Task: estimate the LDA result for Ga2O3 (space group Pbcn) (remark: doubtful: it includes the strain energy of another functional's geometry).
Answer: E − E(C2/m) 48.12 meV/atom

Task: estimate the vdW-DF result for Nb2VSe4Te2 (space group P3m1).
Answer: net magnetization 0.10 Bohr magnetons per atom